DFT results

At the HSE level, Cs2KMoCl6 (Fm-3m) shows an atomic volume of 32.6 Å3/atom.

According to TPSS, Ca2CdIr4Si3 (P-4m2, No. 115) has a D(E) averaged from about 0.2 eV below to about 0.2 eV above EF of 0.322 states/eV per atom.

At the r²SCAN level, Fe3NiO6 (Cmmm, No. 65) shows a longest Fe–X distance (X = first-shell neighbor) of 1.947 Å.

At the GGA-PBEsol level, CdCsFeH6Rb (P3m1, No. 156) shows a GH of 13.05 GPa, a modulus of elasticity (Hill average) of 33.02 GPa, an elastic constant C11 of 33.69 GPa, an elastic constant C12 of 14.36 GPa and an elastic constant C13 of 0.52 GPa.

At the r²SCAN level, MnNi4Pd3 (I4/mmm, No. 139) shows an elastic constant C13 of 150.8 GPa, an elastic constant C33 of 235.9 GPa, an elastic constant C44 of 113.3 GPa, a highest spin moment of any atom of 3.924 μ_B, a Poisson's ratio (Hill) of 0.307 and a polycrystalline P-wave velocity of 5.410 km s⁻¹.

According to GGA-PBEsol, FeIr3 (Pm-3m, No. 221) (+1.6% uniaxial strain along [001], other dimensions held) has a D(E) averaged from about 0.4 eV below to about 0.4 eV above EF of 1.113 states/eV per atom, a highest spin moment of any atom of 2.344 μ_B, a magneto-crystalline anisotropy energy per atom (positive values indicate an easy axis) of -1.551 meV/atom, an E_MCA/V (easy axis positive) of -18.28 MJ/m³, an orbital magnetic moment of the most magnetic element of 0.117 μ_B and an energy difference ΔE with respect to the unstrained lattice of 5.039 meV/atom.

At the GGA-PBEsol level, CoPt3 (P4/nmm, No. 129) (on the lattice of CoMn3) shows a D(E) averaged from about 0.2 eV below to about 0.2 eV above EF of 1.104 states/eV per atom, a spin polarization near the Fermi level of -7.38 %, a magneto-crystalline anisotropy energy per atom (positive values indicate an easy axis) of -0.001 meV/atom, an E_MCA/V (easy axis positive) of -0.011 MJ/m³ and an orbital magnetic moment of the most magnetic element of 0.010 μ_B. Measurements on CoPt3 (phase not stated) find a magnetic anisotropy constant of 0.38 MJ/m³ (uniaxial perpendicular Ku, polycrystalline MBE film grown on silica at 300 C).

According to GGA-PBEsol, Au4Ni (I4/mmm, No. 139) (on the lattice of Pd4Ni) has a D(E) averaged from about 0.2 eV below to about 0.2 eV above EF of 0.452 states/eV per atom.